Calculated properties

We ran r²SCAN on MgNbF6 (space group C2/m) (remark: has imaginary modes) and found that its frequency of the most unstable phonon mode is -21 cm⁻¹, its high-frequency edge of the phonon DOS is 690 cm⁻¹ and its maximum ωLO(Γ) is 690 cm⁻¹.
When Ag2AlBS4 (space group I-4) is calculated with r²SCAN, the isochoric specific heat capacity (298 K) is 0.439 J g⁻¹ K⁻¹.
We ran r²SCAN+rVV10 on PdSiSe3 (space group No. 12) and found that its average frequency weighted by the Pd partial VDOS is 148 cm⁻¹, its average frequency weighted by the Si partial VDOS is 358 cm⁻¹ and its average frequency weighted by the Se partial VDOS is 159 cm⁻¹.
When ZrTiMoO6 (space group Pc) is calculated with r²SCAN+U and HSE06, the band center of the strongest IR absorption is 243 cm⁻¹, the intensity of the strongest IR band is 2406 km/mol, the ΣI_IR is 16280 km/mol and the highest polar longitudinal optical phonon frequency is 787 cm⁻¹.
We ran r²SCAN on thortveitite-type Sc2Si2O7 (at a temperature of 300 K) and found that its third-order anharmonic force in classically sampled thermal configurations as a percent of the harmonic force is 13, its percent of heat-carrying phonon scattering due to four-phonon processes is 15 and its coherence contribution to lattice thermal conductivity in percent is 4.
We ran r²SCAN+rVV10 on In2GeSe4 (space group C2/m) and found that its formation energy per atom is -0.50 eV atom⁻¹.
We ran r²SCAN on Zr2Pd2GaSb (space group No. 122) and found that its total (electronic + ionic) dielectric constant is 22.9.
We ran r²SCAN on Ag3PO4 (space group No. 15) and found that its average frequency weighted by the Ag partial VDOS is 94 cm⁻¹, its average frequency weighted by the P partial VDOS is 599 cm⁻¹ and its average frequency weighted by the O partial VDOS is 472 cm⁻¹.
When Mg5TeSe4 (space group I-4m2) is calculated with r²SCAN+rVV10, the average frequency weighted by the Mg partial VDOS is 245 cm⁻¹, the average frequency weighted by the Te partial VDOS is 98 cm⁻¹ and the average frequency weighted by the Se partial VDOS is 134 cm⁻¹.
We ran r²SCAN+U on Sr2MnHfO6 (space group No. 12) and found that its mean on-site interatomic force constant (IFC) for Sr is 101 N/m, its mean on-site interatomic force constant (IFC) for Mn is 453 N/m, its mean on-site interatomic force constant (IFC) for Hf is 400 N/m and its mean on-site interatomic force constant (IFC) for O is 196 N/m.
When Bi2Te2O7 (space group No. 12) is calculated with HSE06, the high-frequency dielectric constant is 4.47, the real part of the refractive index is 2.11, the birefringence magnitude is 0.357, the reflectivity below the band gap is 0.128 and the clamped-ion polarisability is 23.7 Å³ per formula unit.
We ran r²SCAN on Ba3CaGe2O6 (space group P-3m1) (remark: has imaginary modes) and found that its frequency of the most unstable phonon mode is -27 cm⁻¹ and its high-frequency edge of the phonon DOS is 718 cm⁻¹.
We ran r²SCAN with spin–orbit coupling on holes in YAgW2O8 (space group No. 12) and found that its maximum PF/τ at 300 K is 10 ×10¹⁰ W/(m K² s), its maximum PF/τ at 600 K is 11 ×10¹⁰ W/(m K² s) and its maximum PF/τ at 900 K is 10 ×10¹⁰ W/(m K² s).
When ZnInF6 (space group No. 148) (at a temperature of 300 K) is calculated with r²SCAN, the lattice thermal conductivity along the a axis within a single 100 nm grain is 2.9 W/mK, the intragrain lattice thermal conductivity along b for a grain size of 100 nm is 2.9 W/mK and the lattice thermal conductivity along the c axis within a single 100 nm grain is 4.2 W/mK.
When La8GeAs3Se4 (space group No. 166) is calculated with r²SCAN, the dimensionless electron–phonon coupling (EPC) strength λ is 0.23, the partial λ of the lowest three phonon branches relative to λ_tot is 3 %, the critical temperature for superconductivity is 0.00 K, the anisotropic superconducting transition temperature is 0.00 K, the renormalized Sommerfeld coefficient γ0(1 + λep) is 16 mJ/(K² mol of formula units) and the total density of states at EF (spin up + spin down) is 0.34 per eV per atom.
We ran r²SCAN+U with spin–orbit coupling on holes in TiNb3O6 (space group No. 148) (remark: The undoped crystal's own electrons and holes change the coefficient by 10 μV/K or more up to 10¹⁸ per cm³ at 600 K and up to 10²⁰ at 900 K, and the second set's often at heavier doping and lower temperature too. Those values hang on the gap, and on giving electrons and holes the same relaxation time. HSE06 gives these bands a gap of 1.36 eV) and found that its maximum PF/τ at 300 K is 9.6 ×10¹⁰ W/(m K² s), its maximum PF/τ at 600 K is 16 ×10¹⁰ W/(m K² s) and its maximum PF/τ at 900 K is 16 ×10¹⁰ W/(m K² s).
When LaTeF (space group P63/mmc) is calculated with HSE06 with spin–orbit coupling, the thermoelectric power of the undoped crystal parallel to the a axis at 900 K is -197 μV K⁻¹ and the undoped c-axis Seebeck coefficient at 900 K is -537 μV K⁻¹.
We ran HSE06 with spin–orbit coupling on Zn2GeSiAs4 (space group No. 82) and found that its σ/τ (undoped, 900 K) is 0.0016 ×10¹⁸ per Ω m s.
When NiB4O7 (space group No. 63) is calculated with r²SCAN+U and HSE06, the total (electronic + ionic) dielectric constant is 7.1.
When brownmillerite Ca2FeGaO5 is calculated with r²SCAN+U and HSE06, the band center of the strongest IR absorption is 313 cm⁻¹, the intensity of the strongest IR band is 1121 km/mol, the ΣI_IR is 7331 km/mol and the highest polar longitudinal optical phonon frequency is 755 cm⁻¹.
We ran r²SCAN on LiAlSe2 (space group No. 33) and found that its band center of the strongest IR absorption is 334 cm⁻¹, its intensity of the strongest IR band is 282 km/mol, its ΣI_IR is 1391 km/mol and its highest polar longitudinal optical phonon frequency is 421 cm⁻¹.
We ran r²SCAN on Mg3(BO3)F3 (space group P63/m) (at 600 K) and found that its median mean free path Λ of thermal energy carriers is 9.3 nm, its median vg (heat carriers) is 3.9 km/s and its median relaxation time τ of the heat carriers is 2.4 ps.
We ran HSE06 with spin–orbit coupling on electrons in Ba3CdTa2O9 (space group P-3m1) and found that its Seebeck coefficient α for a doping density of 1e+18/cm³ at 900 K is -737 μV K⁻¹, its Seebeck coefficient α for a doping density of 1e+19/cm³ at 900 K is -540 μV K⁻¹, its Seebeck coefficient α for a doping density of 1e+20/cm³ at 900 K is -347 μV K⁻¹ and its Seebeck coefficient α for a doping density of 1e+21/cm³ at 900 K is -181 μV K⁻¹.
When KAuF4 (space group I4/mcm) is calculated with r²SCAN, the Fröhlich coupling constant α for electrons is 9.26 and the mean longitudinal optical phonon energy is 28 meV.